Simulation summary

When the recoil ejection of F from the surface of hydrogen-terminated silicon (110) surface (one H per topmost atom) after replacing 2.4 hydrogen atoms per square nanometer with fluorine (topmost F, bonded to 1 surface Si atom, initial velocity along the outward normal, 1.25 nm² supercell, T = 0 K) is calculated with r²SCAN+rVV10 on r²SCAN geometries (remark: the same calculation in r2SCAN missed its lab check on differences between elements' cohesive energies), the unrelaxed binding energy of F (cost of removal as a neutral atom, all atoms fixed) is 5.84 eV.